First-principles data

formula, case, theory, substitution energy [eV]
gamma-CuTi-type TiAg, "Sb atom occupying a Ti lattice site (Sb_Ti), substitution level 1/16", DFT-r2SCAN, -0.22